- Ga5 Mo2 in P4/mbm: DFT-r2SCAN field gradient Vzz (Mo) -6.31 ×10²¹ V/m², field gradient's asymmetry (Mo) 0.37, quadrupole coupling size (Mo) 3.36 MHz, highest NQR line (Mo) 0.981 MHz
- anti-Th3P4-type Tb₄Bi₃: r2SCAN+rVV10 field gradient Vzz (Bi) 16.5 ×10²¹ V/m², field gradient's asymmetry (Bi) 0.00, quadrupole coupling size (Bi) 168 MHz, highest NQR line (Bi) 28.0 MHz
- ScTiCu4ZnGa in P4/mmm: DFT-r2SCAN field gradient Vzz (Zn) 1.01 ×10²¹ V/m², field gradient's asymmetry (Zn) 0.00, quadrupole coupling size (Zn) 2.97 MHz, highest NQR line (Zn) 0.890 MHz, field gradient Vzz (Ga) -0.39 ×10²¹ V/m², field gradient's asymmetry (Ga) 0.00
- As1 Cl6 H1 Rb2 in Cm: r2SCAN+rVV10 field gradient Vzz (Rb) -1.40 ×10²¹ V/m², field gradient's asymmetry (Rb) 0.52, quadrupole coupling size (Rb) 4.53 MHz, highest NQR line (Rb) 2.37 MHz, field gradient Vzz (As) -6.45 ×10²¹ V/m², field gradient's asymmetry (As) 0.20
- GdNbO4 in I41/a: DFT-r2SCAN field gradient Vzz (Gd) -4.37 ×10²¹ V/m², field gradient's asymmetry (Gd) 0.00, quadrupole coupling size (Gd) 134 MHz, highest NQR line (Gd) 67.2 MHz, field gradient Vzz (Nb) 7.96 ×10²¹ V/m², field gradient's asymmetry (Nb) 0.00
- F7 Li3 Ni2 in Cmc2₁: r2SCAN+U field gradient Vzz (Ni) -0.93 ×10²¹ V/m², field gradient's asymmetry (Ni) 0.60, quadrupole coupling size (Ni) 3.63 MHz, highest NQR line (Ni) 1.92 MHz
- Fe1 Ni2 Pt6 in P4₂/mnm: DFT-r2SCAN field gradient Vzz (Fe) -1.99 ×10²¹ V/m², field gradient's asymmetry (Fe) 0.44, field gradient Vzz (Ni) 3.71 ×10²¹ V/m², field gradient's asymmetry (Ni) 0.41, quadrupole coupling size (Ni) 14.5 MHz, highest NQR line (Ni) 7.47 MHz
- Sb2 Ti1 in C2/m: DFT-r2SCAN field gradient Vzz (Ti) -2.12 ×10²¹ V/m², field gradient's asymmetry (Ti) 0.15, quadrupole coupling size (Ti) 12.7 MHz, highest NQR line (Ti) 2.71 MHz